First-principles data

ordered AlSb<sub>0.125</sub>As<sub>0.875</sub> (F-43m), Pb<sub>Al</sub>, an ordered alloy, on the 16e site with 4 As neighbours at a mean 2.48 Å
functional: HSE06
remark: this method missed its lab check on levels
ZPL for capture of a valence-band hole (initial charge state 0): 1.20 eV
d<sub>FC</sub> (hole capture, initial charge state 0): 0.20 eV
mean energy of the phonons coupled to hole capture by a centre of charge 0: 33 meV
lower limit of the Huang-Rhys parameter for hole capture at q = 0: 5.9
classical hole capture barrier from the configuration coordinate diagram (initial charge 0): 1.27 eV
peak photon energy emitted if hole capture by the 0 charge state is radiative: 1.01 eV